DFT results

Pd$_{2}$ZrSi$_{2}$ (Cmc2$_{1}$) | GAM (remark: doubtful: it includes the strain energy of another functional's geometry) | formation energy -0.8 eV/atom